[r2SCAN meta-GGA] Ag₂₄OS₇F₈ (022̄1) surface (space group R3) (remark: perhaps lowered by a distortion): surface energy γ = 0.4 J/m²
[r2SCAN meta-GGA] ReSi (space group P213), (110) surface: surface energy γ = 2.5 J/m²
[r2SCAN meta-GGA] LiGeBO₄ (103) surface (space group I4̄) (remark: may be polar): surface energy γ = 1.7 J/m²
[r2SCAN meta-GGA] Ga₂Ru₂BaB (001) surface (space group P4/mmm): surface energy γ = 0.9 J/m²
[r2SCAN+rVV10] ReSn₇Ag₁₆Te₈S₁₆ (100) surface (space group Fmm2): surface energy γ = 0.6 J/m²
[r2SCAN meta-GGA] CrAlO₃ (001) surface (space group P2₁/m): surface energy γ = 0.5 J/m²
[r2SCAN meta-GGA] CaZn2 (space group P63/mmc), (0001) surface: surface energy γ = 0.9 J/m²
[r2SCAN meta-GGA] BaCuP (space group P63/mmc), (11-24) surface: surface energy γ = 0.7 J/m²
[r2SCAN meta-GGA] orthorhombic zinc tin nitride (210) surface (space group Pna2₁) (remark: may be polar): surface energy γ = 1.7 J/m²
[r2SCAN meta-GGA] W₈Ba₇KO₃₂ (112) surface (space group I4̄): surface energy γ = 0.5 J/m²
[r2SCAN meta-GGA] La2MgGeO6 (space group R-3), (01-15) surface: surface energy γ = 1.4 J/m²
[r2SCAN+rVV10] SnLiBr₃ (202̄5) surface (space group R3c): surface energy γ = 0.2 J/m²
[r2SCAN+rVV10] Bi₄TlNa (131) surface (space group Cmcm) (remark: perhaps lowered by a distortion): surface energy γ = 0.4 J/m²
[r2SCAN meta-GGA] BaPdGe3 (space group I4mm), (101) surface: surface energy γ = 0.8 J/m²
[r2SCAN meta-GGA] V6CoNi (space group Pm-3), (111) surface, no spin: surface energy γ = 3.2 J/m²
[r2SCAN meta-GGA] HgPt₅P (111) surface (space group P4/mmm): surface energy γ = 1.3 J/m²
[r2SCAN meta-GGA] W₅Nb₂Ta₅ (311) surface (space group C2/m): surface energy γ = 2.9 J/m²
[r2SCAN meta-GGA] Mg₂LiIO₆ (0001) surface (space group R3) (remark: may be polar): surface energy γ = 1.0 J/m²
[r2SCAN+D4] Y4As3 (space group R-3m), (0001) surface: surface energy γ = 0.8 J/m²
[r2SCAN meta-GGA] TlTaTi₂ (001) surface (space group P4/mmm): surface energy γ = 1.5 J/m²
[r2SCAN meta-GGA] Sc3TlB (space group Pm-3m), (100) surface: surface energy γ = 1.2 J/m²
[r2SCAN meta-GGA] Pd4AuB (space group C2/m), (100) surface: surface energy γ = 1.5 J/m²
[r2SCAN meta-GGA] Th2HgPb5 (space group Pbam), (001) surface: surface energy γ = 0.6 J/m²
[r2SCAN meta-GGA] IrN₂ (iridium dinitride) (space group P2₁/c), (100) face: surface energy γ = 1.8 J/m²